First-principles data

r²SCAN molecular dynamics run on (110) surface of tungsten, initially bare, with 1.2 fluorine atoms added per square nanometer, recoil ejection of WF from the surface, collective kick of the WF unit (shared ligands in) along the surface normal, outward, 10 W–W and 1 F–W bonds to the surface, W at −1.62 Å relative to the highest atom, 0.85 nm² cell, 0 K, one 11.43 eV trajectory finished: restoring force on WF at 173.58 fs = 1.19 eV/Å, restoring force on WF at 229.16 fs = 0.58 eV/Å